DFT results

At the r2SCAN meta-GGA level, KTlZn2P2 [#164] shows an elastic Debye temperature θD of 276.1 K.
According to r2SCAN meta-GGA, LuI3O9 [#14] (keeping the EuI3O9 lattice) has an elastic Debye temperature θD of 269.4 K.
At the DFT (PBEsol) level, CsNa2SbSe4 [#121] shows an elastic Debye temperature θD of 143.3 K.
At the DFT (PBEsol) level, TaV2Ni6Cd3 [#65] shows an elastic Debye temperature θD of 337.5 K.
According to DFT (PBEsol), Ta2PtSi2 [#71] has an elastic Debye temperature θD of 393.9 K.
According to HSE06 hybrid DFT, FrCrS2 [R-3m] has an elastic Debye temperature θD of 284.3 K.
At the DFT (PBEsol) level, hcp Cu [P63/mmc] shows an elastic Debye temperature θD of 370.6 K. As measured, Cu (phase not stated) has a Debye temperature of 315 K (14 to 773 K, calorimetric, fit over the temperature range).
At the r2SCAN meta-GGA level, RuBi2 [C2/m] shows an elastic Debye temperature θD of 129.0 K.
At the PET-OMat-S (machine-learned potential) level, Ba8Cu3Au3Zn2 [#1] shows an elastic Debye temperature θD of 130.6 K.
According to r2SCAN meta-GGA, V11Ir [#71] has an elastic Debye temperature θD of 392.7 K.
According to DFT (PBEsol), RbKBrI [#123] has an elastic Debye temperature θD of 133.6 K.
At the r2SCAN meta-GGA level, Cd2GeSe4 [#121] shows an elastic Debye temperature θD of 176.5 K.
At the r2SCAN meta-GGA level, RuCu2Al4 [#65] shows an elastic Debye temperature θD of 534.9 K.
At the DFT (PBEsol) level, MgSe2 [#15] shows an elastic Debye temperature θD of 219.4 K.
According to HSE12s, Nb2Ir2GaBi [#122] has an elastic Debye temperature θD of 313.6 K.
At the r2SCAN meta-GGA level, RbKNaP [#186] shows an elastic Debye temperature θD of 223.4 K.